Calculated properties

Compound	Symmetry	Case	Functional	Remark	Result
amorphous gallium-zinc oxide (5:1 Ga:Zn)	-	O atom (neighbours Ga at 1.91 Å (which has 4 O), Zn at 2.03 Å (4 O), Ga at 2.13 Å (5 O), Ga at 2.21 Å (5 O); 3.1 Å from the defect) at an O vacancy (charge +2; the missing O was bonded to 2 Ga and 1 Zn; nearest metals Zn at 2.2 Å, Ga at 2.4 Å, Ga at 2.9 Å, Zn at 3.3 Å and Ga at 3.3 Å)	LAK on r2SCAN geometries	such values missed their lab check; a learned potential made the glass; includes a lasting rearrangement of the glass; the sign means little, as η is near 1	¹⁷O NMR quadrupolar coupling parameter C_Q 2.60 MHz; quadrupolar asymmetry parameter η_Q 0.85
Si	-	complex of substitutional S and substitutional S, charge +1, spin 1/2, about D3d symmetry, nucleus: Si with 4 Si at 2.35 to 2.37 Å, 3.8 Å from the atom with the most spin, mean of 12 alike	PBEsol on HSE06 geometries	probably depends on the cell's size; sensitive to the k-mesh; the isotropic part lacks core polarization	²⁹Si isotropic hyperfine coupling constant -11.3 MHz; anisotropic ²⁹Si hyperfine constant b (A∥ = a + 2b) -0.46 MHz
clean (101) face of TiO2 in the anatase structure	-	C atom (bonded to O and 2 C, and to O of the surface) of intact adsorbed hexafluoroacetylacetone (enol), 0.86 nm⁻² coverage	PBEsol ΔSCF on r2SCAN+rVV10 geometries	its lab check passed, but had no case like this; at best metastable, as a reacted form is lower	C 1s binding energy (referenced to the vacuum level of the adsorbate-free surface, calibrated to one measured line) 293.87 eV
thermal ALD of NiAl on Al-terminated NiAl(100) from Ni(Me-amd)2, then Al(CH3CH(CH2)CH3)3	-	doses: 10 Pa for 2 s then 100 Pa for 10 s, with 5 s purges, Me-amd: N,N'-dimethylacetamidinate	a mean-field microkinetic model on RPBE//rev-vdW-DF2 (worse than guessing on published processes)	this model missed its lab check; growth from the precursor alone may be false; the precursor already loosens a ligand as it lands; the model has no sink for the precursor's carbon, so any that stays limits growth; saturation is unsure, as dense layers rebuild the surface; unlimited, CVD-like growth from an endless supply of gas, off the film's composition, with solid C favoured	net Al GPC at 100 °C 0.00 atoms/nm²; net Ni GPC at 100 °C 5.0 atoms/nm²; net Al GPC at 200 °C 0.064 atoms/nm²; net Ni GPC at 200 °C 1000 atoms/nm²
single-layer GaS stacked on polar single-layer Ga2Te3 with the α-In2Se3 structure	-	2×2 overlayer on a (√3×√3)R30° polar substrate strained to fit, octahedral side up, substrate P↓ (away from GaS)	optB86b-vdW	not checked against measurements	electrostatic potential jump across the slab, top minus bottom vacuum -0.676 V
aqueous oxidation of the Si-Sb bond of SiH2(OH)-SbH2 (a cluster model of antimony-doped silicon) by H2O2 with F⁻	-	3 additional explicit water molecules, 1 M preassociated etchant, stepwise oxidation	ωB97M-V/SMD//B3LYP-D4	this method missed its lab check; a structure keeps a stray imaginary mode	free energy of the pre-reaction complex with respect to the isolated reactants at 25 °C 7.1 kJ/mol
gas-phase oxidative addition of H2S to RhCl(CO) to form RhH(SH)Cl(CO)	-	-	CCSD(T)//ωB97X-D3(BJ)	the same calculation in ωB97M-V missed its lab check on activation energies; its basis overbinds saddles with such heavy atoms, so the barrier is probably too low	298 K activation enthalpy for the triplet channel measured from the separated-reactant asymptote 25.7 kJ/mol
TiN	Fm-3m	one C atom captured by the N monovacancy	PBEsol on rescaled r2SCAN geometries	not checked against measurements	log₁₀ c_v for 50% C trapping at 100 °C (c_v in vacancies per host atom) -90.4; log₁₀ c_v for 50% C trapping at 400 °C (c_v in vacancies per host atom) -49.8; log₁₀ c_v for 50% C trapping at 800 °C (c_v in vacancies per host atom) -31.0
gaseous AlCl2(PH3)	-	name: dichloro(phosphine)aluminium	binary-encounter-Bethe (BEB) theory on G0W0 levels//ωB97X-D3(BJ)	not checked against measurements	electron-impact total ionization cross section (TICS) at 8 eV 0.0690 Å²; electron-impact total ionization cross section (TICS) at 10 eV 0.477 Å²; electron-impact total ionization cross section (TICS) at 12 eV 1.11 Å²; electron-impact total ionization cross section (TICS) at 15 eV 3.34 Å²; electron-impact total ionization cross section (TICS) at 20 eV 7.25 Å²; electron-impact total ionization cross section (TICS) at 30 eV 12.1 Å²
unsupported (10-10)-oriented slab of 4 cation layers from the P-3m1 hexagonal polymorph of La2O3	-	2×1 slab supercell, top and bottom each binding 2 HF per 48 Å² cell, (hkl) in the 3.9 × 3.9 × 6.1 Å setting	PBEsol on r2SCAN+rVV10 geometries	not checked against measurements; the bare film is only metastable	E_ads per HF on the clean slab (negative if exothermic) -2.763 eV
pristine (111) facet of Al	-	ordered monolayer of the carboxylic acid C7H5F9O2 (R-COOH → RCOO* + ½ H2, R = 1H,1H,2H,2H-perfluorohexyl)	optB88-vdW on rev-vdW-DF2 geometries	not checked against measurements; a thicker slab binds a little more weakly; a small difference, which magnifies errors	grafting energy per additional molecule between grafting densities of 2.42 and 2.90 nm⁻² (negative = favourable) -2.9 eV; grafting energy per additional molecule between grafting densities of 2.90 and 3.63 nm⁻² (negative = favourable) -2.9 eV
β-Si3N4(0001) with 6.0 NH2 and 6.0 NH per nm²	-	etch step (*N)2(*NH)Si(CH3) + HCl(g) → (*N)2(*NH)SiCl + CH4(g) (HCl replacing CH3), 1.50 nm² cell	r2SCAN+rVV10	this method missed its lab check on barriers; a higher saddle may lie on the way; the saddle may be that of another motion	E_TS (relative to separated reactants) 0.94 eV; ΔE‡_rev (adsorbed products → TS) 2.37 eV
zinc-blende CdTe	F-43m	Ag on Cd's site next to P on Te's site, charge -1, C3v symmetry, local vibrational mode: the 2nd highest of 2	r2SCAN meta-GGA	-	mode kinetic energy fraction on the defect P 0.84; fraction of the mode's kinetic energy on one Ag atom 2.52 Å from the defect P atom 0.05; fraction of the mode's kinetic energy on a Cd atom 2.53 Å from the defect's P atom (larger fraction of 2 such atoms) 0.04; lower of the kinetic energy distribution (KED) fractions for the 2 cadmium atoms 2.53 Å from the defect's phosphorus 0.04; squared amplitude of the normalized mass-weighted eigenvector on a Cd atom 2.52 Å from the defect P 0.02; tilt of the defect P atom's oscillation direction away from ⟨111⟩ 7 °
boron-doped amorphous silica (4 B per 15 Si, Si30B8O72 supercell)	-	reaction Si-O + HCl → Si-Cl + H-O of one molecule with one Si-O bond, for one representative 1.62 Å Si–O bond, attacked Si coordinated by 4 O, leaving O by 2 Si, Si–O–Si angle 130°	r2SCAN on r2SCAN+rVV10 geometries	the same calculation in r2SCAN+rVV10 missed its lab check on reaction energies; the glass is a bond-switching model	product-state energy with the free molecule plus empty glass as the zero of energy (negative = more stable) 1.04 eV
SiH3Cl* → SiH2Cl* + H* step on a NiSi(111) slab with Ni/Si termination and 1.9 acac per nm² already adsorbed	-	1.54 nm² cell, acac: acetylacetonate	RPBE//rev-vdW-DF2	getting through the layer probably has a higher barrier	reverse barrier referenced to the products adsorbed separately 1.07 eV; apparent activation barrier, referenced to the gas-phase reactant 0.50 eV
m-ZrO2	-	complex of a Mg substitutional on Zr and a C substitutional on O, charge +1, spin 1/2, on the O site with 3 Zr at a mean 2.09 Å, about C1 symmetry, nucleus: O with 4 Zr at 2.14 to 2.33 Å, 2.62 Å from the atom with the most spin	r2SCAN on HSE06 geometries	this charge is never the stable one; in a test radical the isotropic part was over 25% off the all-electron value	isotropic part of the ¹⁷O hyperfine tensor -10.5 MHz; ¹⁷O dipolar hyperfine coupling T (A∥ = a_iso + 2T) -2.11 MHz
hydrogen interstitial defect in a-In-Sn-O, In/Sn = 5/1	-	155-atom supercell, sample 3	HSE06 (relaxed in HSE06) + transition-state theory with r2SCAN prefactors	a learned potential made the glass; the activation energy is too high, to judge by measurements on In-Ga-Zn oxides	activation energy for defect diffusion (charge +1, 100–400 °C) 1.36 eV; log10 D_0 (cm²/s), q = +1, 100–400 °C -0.6
4H-SiC	P63mc	Sc substitutional on Si, 4H polytype, charge 0, spin 1/2, on the quasi-cubic site of Si, about Cs symmetry, nucleus: Si with 4 C at 1.87 to 1.88 Å, 1.87 Å from the atom with the most spin, mean of 3 alike	HSE06 hybrid DFT	the isotropic part lacks core polarization	eigenvalue of A(²⁹Si) closest to zero 25.7 MHz; intermediate-magnitude principal value of the ²⁹Si hyperfine tensor 27.1 MHz; ²⁹Si principal hyperfine coupling constant of largest magnitude 28.4 MHz
fragmentation of surface-bound SiF2N(CH3)2 into N(CH3)2 and SiF2 adsorbates on ZrSi2(021) (Si as the terminating layer, unit cell edges c < a < b)	-	-	r2SCAN+rVV10//rev-vdW-DF2	not checked against measurements	ΔE_rxn (species adsorbed separately) -0.43 eV
CO-precovered (3.6 nm⁻²), Si-terminated CoSi2(111) with adsorbed Co(CO)3(NO)	-	in-plane cell area 1.12 nm²	optB88-vdW//rev-vdW-DF2	the same calculation in rev-vdW-DF2 missed its lab check on clean surfaces; it binds differently on the clean surface	ΔΔE_ads vs. clean surface (positive = weaker binding) -0.17 eV
Mg interstitial in a-Ru50Ti50	-	seeded in the largest open-volume sites and relaxed, site-averaged	RPBE on r2SCAN geometries	not checked against measurements; a learned potential made the glass	solution energy with respect to elemental bulk Mg 0.65 eV; saddle-point energy of the lowest-barrier hop relative to bulk Mg 1.40 eV
transition state of the gas-phase silylation W((CH3)3CN)2(N(CH3)2)2 + Si2H6 → W((CH3)3CN)2(N(CH3)2)(SiH3) + SiH3N(CH3)2	-	via the spin-singlet route	ωB97X-D3(BJ)	-	bond-forming Si···N distance 1.93 Å; Mayer bond order of the forming Si-N bond 0.64
gas-phase dissociative ionization e⁻ + SbH2(NHtBu) → SbH2 + NHtBu⁺ (rearranged) + 2 e⁻	-	-	ωB97M-V//ωB97X-D3(BJ)	not checked against measurements	thermochemical onset at 0 K 7.23 eV
C migration along the Σ9 (221)[1-10] symmetrical tilt grain boundary in fcc Cu	-	-	RPBE	the same calculation in r2SCAN missed its lab check	E(substitutional C) − E(most stable C state there) 0.53 eV; energy penalty for interstitial occupancy by C relative to its most stable state there 0.00 eV